trigonal SrCaNI [P-3m1], -1.5% (0001) biaxial strain, out-of-plane dimension fixed; HSE06 hybrid DFT; calculated electronic band gap: 3.1 eV
tetragonal CaZnGeS4 [I-4]; HSE06 hybrid DFT; calculated electronic band gap: 3.1 eV
monoclinic Sr4Mg2BiAsSb2 [Pm], using the Ba4Mg2BiAsSb2 cell parameters; r2SCAN meta-GGA; calculated electronic band gap: 1.2 eV
3R-WS2; DFT-LDA; calculated electronic band gap: 1.1 eV; vs experiment: optical gap = 2.07 eV (3R)
orthorhombic TiO2 [Pmn21], using the HfO2 cell parameters; r2SCAN meta-GGA; calculated electronic band gap: 2.2 eV; vs experiment: unstrained TiO2 (phase not stated): band gap = 3.04 eV
tetragonal BaSe2S [P-421m], uniaxially strained by -3% along [100], zero transverse strain; HSE06 hybrid DFT; calculated electronic band gap: 1.8 eV
trigonal SnBi4S7 [P-3m1]; HISS+SOC; calculated electronic band gap: 0.6 eV
tetragonal Ga4Pb [I4/m], using the Al4Pb cell parameters; DFT-LDA; calculated electronic band gap: 0.0 eV